Computed values

Formula, Symmetry, System, Theory, Remark, Ea for diffusion at constant cv [eV]
Ta2AlC, P6_3/mmc, "Y diffusion by exchange with a vacancy, Y substituting for Al together with an Al vacancy as the initial state, whose lowest-energy solute-vacancy complex places Y on an Ta site", r2SCAN, this method missed its lab check; an upper bound, 0.81
WSi2, I4/mmm, "Rh diffusion by exchange with a vacancy, substituting for Si, as a complex with a vacant Si site", optB86b-vdW on r2SCAN geometries, the same calculation in r2SCAN missed its lab check; may not be converged with the cell's size; an upper bound, 0.48
Ni2Al3, P-3m1, "Hf diffusion by exchange with a vacancy, Hf substituting for Ni together with an Ni vacancy as the initial state, whose lowest-energy solute-vacancy complex places Hf on an Al site", r2SCAN, this method missed its lab check; may not be converged with the cell's size; an upper bound, 0.71
RhAl, Pm-3m, "W diffusion by exchange with a vacancy, substituting for Al, as a complex with a vacant Al site", r2SCAN, this method missed its lab check, 3.23
TaN, P-62m, "vanadium diffusion by exchange with a vacancy, substituting for Ta, as a complex with a vacant Ta site", r2SCAN, this method missed its lab check; may not be converged with the cell's size, 3.94
OsAl, Pm-3m, "Pt diffusion by exchange with a vacancy, substituting for Al, as a complex with a vacant Al site", r2SCAN, "this method missed its lab check; a lower, disordered structure isn't counted; an upper bound", 3.68
TaSi2, P6_222, "Y diffusion by exchange with a vacancy, substituting for Ta, as a complex with a vacant Ta site", r2SCAN, this method missed its lab check; an upper bound, 5.64
NbAl3, I4/mmm, "Be diffusion by exchange with a vacancy, substituting for Al, as a complex with a vacant Al site", RPBE on r2SCAN geometries, the same calculation in r2SCAN missed its lab check, 1.24
Ti2N, P4_2/mnm, "Ga diffusion by exchange with a vacancy, substituting for Ti, as a complex with a vacant Ti site", RPBE on r2SCAN geometries, the same calculation in r2SCAN missed its lab check, 1.76
Nb4N3, I4/mmm, "Y migration by the vacancy mechanism, on Nb's site, paired with a vacancy of Nb", PBEsol on r2SCAN geometries, the same calculation in r2SCAN missed its lab check, 3.86
Pd2Si, P-62m, "Ta diffusion by exchange with a vacancy, substituting for Pd, as a complex with a vacant Pd site", optB86b-vdW on r2SCAN geometries, the same calculation in r2SCAN missed its lab check, 1.43
RuAl, Pm-3m, "Pd diffusion by exchange with a vacancy, Pd substituting for Al together with an Al vacancy as the initial state, whose lowest-energy solute-vacancy complex places Pd on an Ru site", PBEsol on r2SCAN geometries, "the same calculation in r2SCAN missed its lab check; a structure wasn't relaxed in its final electronic state; a lower, disordered structure isn't counted; an upper bound; the vacancy wasn't relaxed in its final electronic state", 2.98
MoN, Pnma, "Sn migration by the vacancy mechanism, on Mo's site, paired with a vacancy of Mo, axes b < c < a", optB86b-vdW on r2SCAN geometries, "the same calculation in r2SCAN missed its lab check; the perfect host can distort, which makes this less sure; a structure wasn't relaxed in its final electronic state", 2.01
Ti3SiC2, P6_3/mmc, "vanadium diffusion by exchange with a vacancy, substituting for Si, as a complex with a vacant Si site", optB86b-vdW on r2SCAN geometries, the same calculation in r2SCAN missed its lab check, 0.93
ZrN, Fm-3m, "Rh diffusion by exchange with a vacancy, substituting for Zr, as a complex with a vacant Zr site", optB86b-vdW on r2SCAN geometries, the same calculation in r2SCAN missed its lab check, 2.59
CuAl2, I4/mcm, "Os diffusion by exchange with a vacancy, substituting for Al, as a complex with a vacant Al site", r2SCAN, this method missed its lab check, 1.04